Crystal	Case	Functional	Remark	ΔE_ads for the molecularly adsorbed state (negative = stable) [eV]
amorphous InGaZnO₄ with 6.9 OH/nm²	bis(ethylcyclopentadienyl)ruthenium adsorbed on a full inhibitor layer of aniline (bound by aniline + OH* → C6H6N* + H2O; 4.3 per nm²), in-plane cell area 1.16 nm²	optB88-vdW//r²SCAN+rVV10	not checked against measurements; one patch of a glass that a learned potential made; the slab has a lower form	-1.02
Ru(0001), with a full layer of H in fcc hollows	methoxo(methyl)bis(methylcyclopentadienyl)hafnium adsorbed, 1.01 nm² cell	r²SCAN+rVV10	not checked against measurements; crowded by its periodic images	-0.91